First-principles data

According to LDA, the zirconium boride Zr<sub>2</sub>B (space group R-3m) has an E<sub>form</sub> of -0.5 eV/atom.

At the r²SCAN+rVV10 level, PbO2 (space group I4/m) (remark: doubtful: it includes the strain energy of another functional's geometry) shows an E<sub>form</sub> of -0.9 eV/atom. Measurements on PbO2 (tetragonal, P42/mnm) find a formation enthalpy of -274.5 kJ/mol (298 K).